Computed values

When aluminum replacing silicon (site 3 of 6) in Si6CGe5 (Cm, monoclinic) (on 1 of 18 sublattice sites) is calculated with PBEsol, the density of states N(E) averaged over approximately EF ± 0.4 eV is 0.116 states/eV per atom.
When C substituting for N in WMoN2 (P63/mmc) (1 in 16) is calculated with vdW-DF2 (remark: doubtful: it includes the strain energy of another functional's geometry), the substitution energy is 0.23 eV.
We ran PBEsol+D3(BJ) on an atomically thin sheet of β-GaSe (P6_3/mmc, hexagonal) (2L) and found that its cleaving energy is 0.48 J/m².
We ran PBEsol on WC-type VN(11-20) surface (P-6m2, hexagonal) (slab thickness = 9.5 Å) and found that its γ_surf is 3.66 J/m².